Computed values

With r2SCAN+rVV10, we obtain for KGeH (#11) a hole effective mass at 9° from the c* axis of 0.37 mₑ, a mh* along b of 2.6 mₑ and a mh* (9° from a) of 3.8 mₑ.
Calculations on Rb2LiTlTe2 (#72) with r2SCAN+rVV10 yield a formation enthalpy of -1.0 eV atom⁻¹.
Calculations on RbLaHgTe3 (#63) with r2SCAN+rVV10 yield a hull distance of 0.0 meV per atom, an E_coh of 3.45 eV atom⁻¹, a density ρ of 6.05 g cm⁻³ and a formation energy with SOC of -1.239 eV atom⁻¹.
Calculations on FeO(SO4) (#15) with r2SCAN+U yield a site-averaged Fe spin moment (incl. induced contributions) of 4 Bohr magnetons.
Calculations on Li2MoO3(TeO3) (#14) with DFT-r2SCAN yield a CBM effective mass of 5.20 mₑ.
With DFT-r2SCAN, we obtain for BaMg3Al2 (C2/m) a ρλ product along the least favorable axis of 39.3 ×10⁻¹⁶ Ω m².
With DFT-r2SCAN, we obtain for ScRhPtGa (I-4m2) a calculated band gap Eg of 0.0 eV.
With r2SCAN+rVV10, we obtain for BaAg2TiSe3S (P1) a splitting of the top two valence bands of 1.09 eV.
With DFT-r2SCAN, we obtain for Ag3Sn (Imm2) an average QTAIM atomic volume of Ag of 18.4 Å^3 and an average QTAIM atomic volume of Sn of 20.7 Å^3.
Calculations on In16Sn12Bi (#8) with DFT-r2SCAN yield a cell volume per atom of 29 Å3/atom.
Calculations on Y3Zn3Al8 (#71) with DFT-r2SCAN yield a real part of the dielectric function at 633 nm of 0.60 and an imaginary part of the relative permittivity at 633 nm of 31.
With DFT-r2SCAN, we obtain for ZrTiAs2 (P63mc) a width of the hyperbolic region of 0.00 eV and an absorptive part ε2 of the interband dielectric function averaged from 800 to 2500 nm of 37.
Calculations on MgMnPt4Ga2 (#12) with DFT-r2SCAN yield a cell volume per atom of 15 Å3/atom.
With DFT-r2SCAN, we obtain for La2Ni15Ag2 (R-3m) a plasma frequency of 2.83 eV, an rms band velocity at the Fermi level of 1.86 ×10⁵ m/s, an electrical resistivity times electron MFP of 16.4 ×10⁻¹⁶ Ω m², a min. plasma freq. of 2.81 eV, a largest principal value of ωp of 2.88 eV and a resistivity × MFP along the best axis of 15.4 ×10⁻¹⁶ Ω m².
With DFT-r2SCAN, we obtain for Cr2N (#14) a net magnetic moment μ of 0.0 Bohr magnetons per atom.
With DFT-r2SCAN, we obtain for Pd5PtZn4 (#123) an interband imaginary permittivity ε″ at 0.5 eV of 71, an interband imaginary permittivity ε″ at 0.75 eV of 46, an interband imaginary permittivity ε″ at 1 eV of 32, an interband imaginary permittivity ε″ at 1.25 eV of 19, an interband imaginary permittivity ε″ at 1.5 eV of 15 and an interband imaginary permittivity ε″ at 2 eV of 14.